1. infinite-layer CaCuO2, scandium-for-calcium substitution (ScCa), 1 in 8: r²SCAN+D3(BJ)-ATM+SOC electronic density of states near the Fermi level (within about 0.4 eV) 0.162 states/eV per atom
2. trigonal HfV2B6 (hafnium vanadium boride) in P-31m, no. 162: GGA-PBEsol electronic density of states near the Fermi level (within about 0.4 eV) 0.406 states/eV per atom
3. monoclinic Sn5HgSe6 (tin mercury selenide) in C2/m, no. 12: HSE electronic density of states near the Fermi level (within about 0.4 eV) 0.116 states/eV per atom
4. orthorhombic Y-Ga-Al compound YGa4Al in Pmma, no. 51: GGA-PBEsol electronic density of states near the Fermi level (within about 0.4 eV) 0.352 states/eV per atom